Simulation summary

La3MoO6 [R-3, #148], neutral copper in an interstitial position, 40-atom simulation cell, with respect to the elemental phases by r2SCAN+D3(BJ) (remark: not the ground state; doubtful: it includes the strain energy of another functional's geometry) => E_form 3.46 eV
AgHfPd2 [P4/mmm, #123], hafnium-site zirconium, 1-in-8 replacement by r2SCAN+SOC => near-Fermi-level density of states (DOS, window half-width ≈ 0.4 eV) 0.338 states/eV per atom
HfN4NbVZr [P1, #1] by PBEsol => near-Fermi-level density of states (DOS, window half-width ≈ 0.4 eV) 0.312 states/eV per atom, ΔE_mix vs. Cm Hf2NbVN4 and Cm Zr2NbVN4 0.191 meV atom⁻¹
MoS2TaTe2, tantalum-site tungsten in a sheet, 1-in-6 replacement by r2SCAN (remark: doubtful) => electron work function 4.89 eV
hafnium germanate [P4/nbm, #125], neutral vacant germanium site, 48-atom simulation cell, with respect to the elemental phases by MACE-MPA-0+D3(BJ) (machine-learned potential) => E_form 10.48 eV
KInSbH [R3m], (11-20) surface, 13.6 Å film by HSE06 => ionization energy 4.29 eV
TaW6, (10-10) film, about 10 Å thick ({541} on the underlying cubic axes), with Mo for the outermost W by HSE06 => electron work function 4.49 eV
HgGeSe [Pmn21], (110) surface, 16.6 Å film by PBEsol => electron affinity (EA) 4.55 eV
Y2IrSi2 [C2/m], Mn substituting for Ir, 1 in 6 by PET-OMat-S (machine-learned potential) => ΔE_sub 1.33 eV
L12 FePd3 [Pm-3m, #221], palladium-site rhenium, 1-in-24 replacement by PBEsol (remark: doubtful) => near-Fermi-level density of states (DOS, window half-width ≈ 0.4 eV) 1.035 states/eV per atom, spin polarization near the Fermi level -44.92 %, total spin moment per cell 30.82 μB, maximum atom-resolved spin moment 3.298 μB
Al3La9O2 [P-3m1, #164], oxygen-site carbon, 1-in-4 replacement by r2SCAN => unit cell dimension a 7.161 Å, c lattice constant 8.812 Å, average bond length at the dopant site (6 nearest neighbors) 2.537 Å, volume change per atom 1.171 %
Al2As2B2PSb [P1, #1] by r2SCAN (remark: doubtful: the gap is so narrow that the bands may be inverted) => directional harmonic mean hole mass ⟨1/m_h*⟩⁻¹ 0.246 m_e
RuO2 [P42/mnm], (100) surface, 6.7 Å film by r2SCAN => electron work function 5.78 eV; vs observed: RuO2 (P42/mnm): work function 4.95 eV (uniformly oxidised above 600 C)
Ag5Pd2 (001) surface [C2/c, #15], 11.0-Å-thick slab by HSE06 => electron work function 4.22 eV
Rh2Pd [I4/mmm], (100) surface, 8.1 Å film by HSE06 (remark: doubtful: it includes the strain energy of another functional's geometry) => surface energy γ 2.12 J/m^2
La6PSb5 [C2/m, #12] by TM => near-Fermi-level density of states (DOS, window half-width ≈ 0.4 eV) 0.196 states/eV per atom